tetragonal NiPtFeMo [I-4m2]; DFT (r2SCAN) (remark: doubtful); electronic density of states near the Fermi level (within about 0.2 eV) 0.772 states/eV per atom; Fermi-surface average of vF 2.811 10⁵ m/s; spin polarization ratio near the Fermi energy -12.07 %; largest atomic spin magnetic moment 2.851 μ_B
tetragonal NiIr4Mo5 [P4/mmm]; DFT (PBEsol); wavenumber of the lowest-lying optical phonon at the Brillouin zone centre (negative if imaginary) 58.29 cm-1
hexagonal dilithium peroxide [P63/mmc], Fe dopant on a Li site (Fe_Li) (site 1 of 2), substituted fraction x = 1/36; r2SCAN+rVV10; ΔE_sub 3.01 eV
monoclinic SnMn4O8 [C2/m], neutral O vacancy (V_O) (site 3 of 3), 26 atoms per supercell; hybrid DFT (HSE06) (remark: not the ground state); calculated largest spacing between adjacent energy levels near the Fermi level 1.610 eV; calculated HOMO-LUMO gap 1.610 eV; total spin magnetic moment of the cell 32 μ_B; largest atomic spin magnetic moment 4.373 μ_B
cubic AlIrRuZr [F-43m]; DFT (r2SCAN) (remark: doubtful: the gap is so narrow that the bands may be inverted); harmonic mean of the directional hole effective masses 0.107 m_e
cubic Ru3HfC [Pm-3m], B dopant on a C site (B_C), substituted fraction x = 1/8; HSE03; electronic density of states near the Fermi level (within about 0.4 eV) 0.233 states/eV per atom
orthorhombic SnPd; DFT (r2SCAN); E_f -0.51 eV/atom
rhombohedral InSbSeTe2 [R-3m], two-dimensional (2D) nanosheet, 1-layer; rev-vdW-DF2; E_f -0.18 eV/atom
Ta13Mo3 [Amm2], neutral Ta vacancy (site 5 of 7), 32-atom cell; DFT (PBEsol); electronic density of states near the Fermi level (within about 0.4 eV) 1.087 states/eV per atom
Ni5Ge, (100) slab, ca. 11 Å thick; DFT-LDA; net spin moment 0.11 Bohr magnetons per atom
monoclinic MoTa5(100) surface [C2/m], 9.8 Å thick; DFT (r2SCAN); electronic density of states near the Fermi level (within about 0.2 eV) 0.892 states/eV per atom
tetragonal MoNb4(110) surface [I4/m], 15.4 Å thick; hybrid DFT (HSE06); electron work function 3.65 eV
cubic niobium(II) oxide [Pm-3m]; MN12-L; electronic density of states near the Fermi level (within about 0.4 eV) 0.381 states/eV per atom
orthorhombic ordered Si1.5Ge0.5C [C222]; DFT (r2SCAN); electronic density of states near the Fermi level (within about 0.4 eV) 0.095 states/eV per atom
CuCd2GaTe4 [I-42m]; hybrid DFT (HSE06); calculated electronic band gap 1.32 eV
monoclinic W3Ta2Si10 [C2/m]; DFT (r2SCAN); electronic density of states near the Fermi level (within about 0.4 eV) 0.218 states/eV per atom
hexagonal Pd6ScGe2 [P-62m]; r2SCAN+rVV10; cell volume per atom 15.2 Å^3/atom
monoclinic ordered PbSe0.375Te0.625 [P2/m]; DFT (r2SCAN); E_f -0.56 eV/atom
orthorhombic AlGa2InAs4 [Amm2], Sn dopant on an In site (Sn_In), substituted fraction x = 1/8; BEEF-vdW; calculated largest spacing between adjacent energy levels near the Fermi level 0.345 eV; calculated HOMO-LUMO gap 0.000 eV
Ni [R-3m], (10-11) surface, 10.5 Å film; BEEF-vdW; electron work function 5.15 eV; vs experiment: Ni (Fm-3m): work function 5.01 eV (outgassed surface, photoelectric threshold)
monoclinic SnZnSi2O7 [C2/c], neutral interstitial Sn (Sn_i), 44 atoms per supercell; DFT (r2SCAN); maximum host-atom displacement 2.171 Å
cubic Co2NbMg [Fm-3m]; DFT (PBEsol); E_f -0.06 eV/atom
Sn2S2TeSe [Pmc21]; DFT-LDA; electronic density of states near the Fermi level (within about 0.4 eV) 0.204 states/eV per atom; E_mix (ref. SnSSe and SnSTe, both Pmc21) 13.05 meV atom⁻¹
tetragonal Zn2PAt(110) surface [I-42d], 6.3 Å thick; PET-MAD-S 1.6 (machine-learned potential); surface energy σ 0.41 J/m2